3C-silicon carbide (F4̄3m, cubic), Mo dopant on a Si site, net spin 0 μB at charge +2 and 1 μB at charge +1 by DD-r²SCAN (remark: such barriers missed their lab check, and real ones can be far lower) -> nonradiative electron capture barrier in the Marcus approximation, charge state +2 before capture 1.78 eV, classical barrier to hole trapping by the defect in charge state +1, from configuration-coordinate curves 0.12 eV, non-radiative hole-capture barrier by Marcus theory, starting from charge state +1 0.11 eV